r2SCAN+rVV10 predicts that amorphous zinc silicon tungsten oxide (Zn₀.₅₁Si₀.₃W₀.₁₉O₁.₆₈) (remark: a learned potential made the glass) has a gravimetric density of 4.772 g/cm3, a Young's modulus of elasticity of 57.2 GPa, an avg. CN of cations of 4.31, an average bond distance of 1.846 angstrom and a per-atom formation energy of -2.23 eV atom⁻¹.
r2SCAN with HSE06's shift predicts that amorphous Zn55Si28Sn17 oxide (remark: a learned potential made the glass) has a refractive index at 633 nm of 1.836.
r2SCAN with HSE06's shift gives a-S-Ge-Ag (20 at.% Ge and 18 at.% Ag, balance S) (remark: a learned potential made the glass) a refractive index at 1550 nm of 2.403.
r2SCAN with HSE06's shift gives a-BSiON (20.3 at.% B, 20.3 at.% Si, 36.2 at.% O and 23.2 at.% N) (remark: a learned potential made the glass) a computed E_Tauc of 4.99 eV and a refractive index at 633 nm of 1.635.
r2SCAN+rVV10 gives a-As-Te-Sn (45 at.% Te and 5 at.% Sn, balance As) (remark: a learned potential made the glass) a gravimetric density of 5.384 g/cm3, a Young's modulus of elasticity of 21.7 GPa, an average number of nearest neighbors per atom of 2.66, an average bond distance of 2.658 angstrom and a per-atom formation energy of 0.0902 eV atom⁻¹.
r2SCAN+D3 predicts that amorphous As25Ga15S60 (remark: a learned potential made the glass) has a ΔE_form of -0.283 eV atom⁻¹.
r2SCAN with HSE06's shift predicts that a-SiB₁₂C₇ (density 2.369 g/cm³) (remark: a learned potential made the glass; this method failed a lab check: refractive index) has a refractive index at 633 nm of 3.040.
r2SCAN with HSE06's shift predicts that a-HfSiON (33.8 at.% Hf, 4.6 at.% Si, 30.8 at.% O and 30.8 at.% N) (remark: a learned potential made the glass) has a computed E_Tauc of 3.29 eV and a refractive index at 633 nm of 2.424.
DFT (r2SCAN) predicts that amorphous Si78Al22 oxide (remark: a learned potential made the glass) has a ΔE_form of -2.925 eV atom⁻¹.
DFT (r2SCAN) predicts that amorphous Co-Fe-P alloy (40 at.% Fe and 14 at.% P, balance Co) (remark: a learned potential made the glass) has a gravimetric density of 7.815 g/cm3, an average number of nearest neighbors per atom of 12.4, an average bond distance of 2.531 angstrom and a per-atom formation energy of -0.0678 eV atom⁻¹.
r2SCAN+rVV10 predicts that a-Te-Si-As (37 at.% Si and 6 at.% As, balance Te) (remark: a learned potential made the glass) has a gravimetric density of 4.255 g/cm3, a Young's modulus of elasticity of 19.6 GPa, an average number of nearest neighbors per atom of 2.81, an average bond distance of 2.514 angstrom and a per-atom formation energy of 0.0342 eV atom⁻¹.
DFT (r2SCAN) predicts that amorphous silicon aluminum zirconium oxide (Si₀.₅₈Al₀.₃Zr₀.₁₂O₁.₈₅) (remark: a learned potential made the glass) has a static dielectric constant ε0 of 5.78.
r2SCAN with HSE06's shift predicts that a-SiCaMgAlON (32.3 at.% Si, 6.1 at.% Ca, 3.1 at.% Mg, 2.2 at.% Al, 14.6 at.% O and 41.7 at.% N) (remark: a learned potential made the glass) has a computed E_Tauc of 4.78 eV and a refractive index at 633 nm of 1.945.
r2SCAN+D3 predicts that a-Se-As-S (29 at.% As and 25.6 at.% S, balance Se) (remark: a learned potential made the glass) has a ΔE_form of 0.00435 eV atom⁻¹.
r2SCAN with HSE06's shift gives amorphous zinc germanium tungsten oxide (Zn₀.₅₇Ge₀.₂₃W₀.₂O₁.₆₃) (remark: a learned potential made the glass) a computed E_Tauc of 3.91 eV and a refractive index at 633 nm of 1.952.
r2SCAN+rVV10 predicts that a-C:H (20 at.% H, density 2.614 g/cm³) (remark: a learned potential made the glass) has a Young's modulus of elasticity of 421 GPa, an average number of nearest neighbors per atom of 3.48, an average bond distance of 1.491 angstrom, a per-atom formation energy of 0.403 eV atom⁻¹ and a p of 14 GPa.
r2SCAN+rVV10 gives amorphous Sb26Ge18S47Te9 (remark: a learned potential made the glass) a gravimetric density of 4.160 g/cm3, a Young's modulus of elasticity of 22.0 GPa, an average number of nearest neighbors per atom of 2.65, an average bond distance of 2.481 angstrom and a per-atom formation energy of -0.165 eV atom⁻¹.
DFT (r2SCAN) predicts that a-HfScON (25.7 at.% Hf, 15.1 at.% Sc, 29.6 at.% O and 29.6 at.% N) (remark: a learned potential made the glass) has a static dielectric constant ε0 of 25.3.
r2SCAN with HSE06's shift gives amorphous tantalum niobium bismuth oxide (Ta₀.₅Nb₀.₃Bi₀.₂O₂.₃) (remark: a learned potential made the glass) a computed E_Tauc of 4.13 eV and a refractive index at 633 nm of 2.170.
DFT (r2SCAN) predicts that amorphous zinc boron germanium silicon oxide (Zn₀.₄B₀.₂₄Ge₀.₁₈Si₀.₁₈O₁.₄₈) (remark: a learned potential made the glass) has a static dielectric constant ε0 of 7.84.
DFT (r2SCAN) predicts that amorphous zinc tungsten tin oxide (Zn₀.₆₉W₀.₁₉Sn₀.₁₂O₁.₅) (remark: a learned potential made the glass) has a static dielectric constant ε0 of 16.5.
r2SCAN+rVV10 predicts that a-La-Hf-Zr-O (cation ratio La:Hf:Zr = 78:14:8) (remark: a learned potential made the glass) has a gravimetric density of 6.585 g/cm3, a Young's modulus of elasticity of 84.6 GPa, an avg. CN of cations of 6.47, an average bond distance of 2.391 angstrom and a per-atom formation energy of -3.71 eV atom⁻¹.
hybrid DFT (HSE06) predicts that a-S-Si-Ge (20 at.% Si and 18 at.% Ge, balance S) (remark: a learned potential made the glass) has a computed energy gap excluding band tails of 3.17 eV.
r2SCAN with HSE06's shift gives a-Se-Te-In-Sn (30 at.% Te, 11 at.% In and 7 at.% Sn, balance Se) (remark: a learned potential made the glass) a refractive index at 1550 nm of 3.686.